Simulation summary

Crystal  Symmetry  System  Functional  Remark  Relative energy ΔE with respect to the most favorable terrace site [eV]
NiAl  Pm-3m  adsorbed atomic H on the (110) surface, unreconstructed, with the step along [1-11], on the vicinal (5 4 -1) surface with terraces 10.5 Å wide, one H per 9.9 Å of step, with H at the step, bonded to 1 Ni of the step's edge and 1 Al of the step's edge  r2SCAN+rVV10 on rescaled PBEsol geometries  not checked against measurements  -0.09
Ir  #225  H adatom on the (111) surface, unreconstructed, with the B step (close-packed, with a triangular microfacet), on the vicinal (332) surface with terraces 12.5 Å wide, one H per 8.1 Å of step, with H in the terrace's middle, in an fcc hollow, bonded to 3 Ir of the terrace  PBEsol  not checked against measurements  0.00
AlRu  #221  O adatom on the (110) surface, unreconstructed, with the step along [1-11], on the vicinal (5 4 -1) surface with terraces 10.9 Å wide, one O per 10.3 Å of step, with O at the step, bonded to 1 Al of the step's edge and 1 Ru of the step's edge  r2SCAN+rVV10 on rescaled PBEsol geometries  not checked against measurements; run without spin, though a magnetic state may lie lower  0.02
NTi  #225  Cl adatom on the (100) surface, unreconstructed, with the step along [010], on the vicinal (501) surface with terraces 10.5 Å wide, one Cl per 8.4 Å of step, with Cl at the step, bonded to 1 Ti of the step's edge and 1 Ti of the step's foot  RPBE on rescaled PBEsol geometries  not checked against measurements  -0.74